Computed values

AbA–BcB–AbA–BaB stacking configuration of 4-layer MoSe2, stacking listed bottom to top, anions in uppercase by HSE06 on r2SCAN+rVV10 geometries (remark: not checked against measurements) -> mean electrostatic potential at layer 2's atoms minus layer 1's (from the bottom) -36.8 mV, mean electrostatic potential at layer 3's atoms minus layer 2's (from the bottom) 45.1 mV, mean electrostatic potential at layer 4's atoms minus layer 3's (from the bottom) -7.3 mV
adjacent S vacancies on opposite sides of the layer in free-standing monolayer 1T-HfS2 by DFT-HSE06 (remark: a further charge may be stable) -> most stable charge with Fermi level in mid gap 2 e, highest stable charge 2 e, lowest stable charge 0.00 e
clean NiSi(010) (Pnma setting, b the shortest axis), N atom (bonded to 2 C and Si) of intact adsorbed SiH2(NMe2)2, adsorbate coverage of 0.89 per nm² by RPBE ΔSCF on r2SCAN+rVV10 geometries (remark: its lab check passed, but had no case like this; the thin slab distorts; the surface is metastable, as it has a lower form; the hole is probably overscreened in this small cell) -> core-level N 1s binding energy (from the Fermi level, calibrated to one measured line) 399.17 eV
4H-carborundum, beryllium replacing carbon (Be_{C}), at the k site of C, total magnetic moment 0 μ_B for q = +4 and 1 μ_B for q = +3 by DFT-r2SCAN (remark: it has rearranged away from the named sites; an unsure charge correction; such values missed their lab check) -> relaxation energy (charge +4, from the geometry of charge +3) 0.51 eV, Huang Rhys factor (charge +4, from the geometry of charge +3) 11, effective phonon energy (charge +4, along the +4/+3 configuration coordinate) 42 meV, relaxation energy (charge +3, from the geometry of charge +4) 0.48 eV, Huang Rhys factor (charge +3, from the geometry of charge +4) 10, effective phonon energy (charge +3, along the +4/+3 configuration coordinate) 42 meV
alpha-quartz silicon(IV) oxide (#154), fluorine–tin complex (F_{O}–Sn_{Si}), charge +1, C1 symmetry, local vibrational mode: the only one, mainly a stretch of Si-F, in a phonon gap by PBEsol at r2SCAN's lattice (remark: its lab check passed, but had no case like this; may lie within the host's longitudinal optical band) -> harmonic wavenumber 888 cm-1
an isolated pair of neutral N and Zr atoms, lowest electronic state found, relative to the separate atoms by scalar-relativistic PBE0 (remark: not checked against measurements) -> interaction energy (0.15 Å apart) 9280.8 eV, interaction energy (0.2 Å apart) 5433.3 eV, interaction energy (0.25 Å apart) 3496.6 eV, interaction energy (0.3 Å apart) 2311.8 eV, interaction energy (0.35 Å apart) 1575.8 eV, interaction energy (0.4 Å apart) 1108.1 eV
Ti + Ge system (two neutral atoms in free space), ΔE = E_pair − ΣE_atom, lowest electronic state identified by scalar-relativistic LDA (remark: not checked against measurements) -> interaction energy (0.6 Å apart) 653.1 eV, interaction energy (0.7 Å apart) 387.0 eV, interaction energy (0.8 Å apart) 243.4 eV, interaction energy (0.9 Å apart) 155.0 eV, interaction energy (1 Å apart) 97.90 eV, interaction energy (1.1 Å apart) 61.49 eV
CH2CCH2(ads) → CH2CCH(ads) + H(ads) on IrAl(110) with mixed Al/Ir termination by r2SCAN+rVV10//rev-vdW-DF2 (remark: not checked against measurements) -> reaction energy (each species adsorbed separately) -0.95 eV